First-principles data

LDA predicts that Mg3CdZn4O8 in P3m1 has a computed largest Eg near the Fermi energy of 0.654 eV and a computed energy gap between occupied and unoccupied states of 0.654 eV.

r2SCAN+rVV10 gives ZrNbMn4(10-10) surface in No. 164 (film 4.2 angstroms in thickness) a magnetic moment of 2.2 Bohr magnetons per atom.

rev-vdW-DF2 gives a N atom occupying a S lattice site in CaPd3S4 in No. 223 (substitution level 1/16) (remark: doubtful: the moment doesn't fit the electron count, so bands are partly filled on this k-mesh) a total magnetic moment per cell of 0.878 μ_B and a largest atomic spin magnetic moment of 0.377 μ_B.

HSE03 gives SrMn2SiGe in No. 63 an average DOS within approximately ±0.4 eV of the Fermi level of 0.312 states/eV per atom, a spin polarization around the Fermi energy of -3.30 % and a largest atomic spin magnetic moment of 4.178 μ_B.

HSE12 gives Na substituting for Li in RbLiCdS2 in I-4m2 (1 in 5) a computed largest Eg near the Fermi energy of 3.265 eV and a computed energy gap between occupied and unoccupied states of 3.265 eV.

HISS gives SnGeO4(001) surface in No. 47 (film 9.8 angstroms in thickness) a computed electronic band gap of 3.6 eV.

GGA-PBEsol predicts that Li2S(11-20) surface in No. 194 (film 3.9 angstroms in thickness) has a surface formation energy of 0.4 J/m2.

HSE gives an As atom occupying a Se lattice site (4-fold site) in CuBiSe2 in No. 62 (substitution level 1/16) a computed largest Eg near the Fermi energy of 0.555 eV and a computed energy gap between occupied and unoccupied states of 0.000 eV.